First-principles data

When [Sn(C₃H₂O₄)₂(H₂O)₂] dissolved in water (octahedral, singlet, ligand bound by 4 carboxyl O; ligand, in any protonation state: malonate) is calculated with B3LYP-D4/C-PCM with 12 explicit outer waters, the average distance from tin to the coordinated carboxyl oxygen is 2.064 Å, the mean Sn–O(water) bond distance is 2.090 Å, the hydrogen-bond number NHB (donor: solute, acceptor: outer waters) is 4 and the number of solute–outer water hydrogen bonds with the solute as acceptor is 5.